HgS [C2/c], temperature: 300 by r2SCAN+rVV10 -> r2SCAN Boltzmann-transport lattice thermal conductivity κl along the best-conducting direction at room temperature 1.54 W/mK, mean κ_lat at room temperature with no phonon–isotope scattering (r2SCAN phonon BTE) 1.11 W/mK, 4ph scattering rate Γ_4ph normalised by the total rate for heat-carrying modes at room temperature (BTE with r2SCAN force constants) 21.6 %, phonon mean free path at 50% cumulative lattice thermal conductivity at room temperature (BTE, r2SCAN) 10.7 nm, a-axis lattice thermal conductivity at room temperature (r2SCAN, phonon BTE) 1.15 W/mK, κph(300 K) parallel to b from the Peierls–Boltzmann equation at the r²SCAN level 0.80 W/mK
AgAuIn2S4 (102) surface [I-42m, tetragonal] by r2SCAN+rVV10 -> surface energy σ 0.42 J/m²